When CRu6Zr2 in #225 is calculated with LAK, the electronic density of states near the Fermi level (within about 0.2 eV) is 0.689 states/eV per atom.
We ran mBEEF on HfTiW2C3 in Cm (on the lattice of TiNbW2C3) and found that its theoretical VBM–CBM gap is 0.00 eV.
When eta2-AlCu (+1.5% biaxial strain in the (001) plane) is calculated with EAM (force field), the energy difference ΔE with respect to the unstrained lattice is 4.881 meV/atom and the direction-averaged in-plane stress σip (positive for tension) is 3.501 GPa.
When YCoOsGe2 in I-4m2 is calculated with MACE-MPA-0 (machine-learned potential) (remark: without LO-TO splitting), the highest-frequency Γ mode without LO–TO splitting is 257 cm^-1.
We ran PBEsol on As2Ba2Sr in #164 (remark: without LO-TO splitting) and found that its highest-frequency Γ mode without LO–TO splitting is 144 cm^-1.
We ran MS-B86bl on PtRu4 in #71 and found that its theoretical VBM–CBM gap is 0.00 eV.
When Ba6MnNi in #163 is calculated with r²SCAN (remark: not the ground state), the electronic density of states near the Fermi level (within about 0.4 eV) is 1.008 states/eV per atom, the spin polarization ratio near the Fermi energy is -21.02 %, the VRH shear modulus G is 6.07 GPa, the Young's modulus (Voigt–Reuss–Hill average) is 15.30 GPa, the C11 is 19.86 GPa and the C12 is 6.43 GPa.
When Ni7Si in Fm-3m (+2.4% uniaxial strain along [111], other dimensions held) is calculated with SOGGA, the net spin moment is 0.31 μ_B/atom.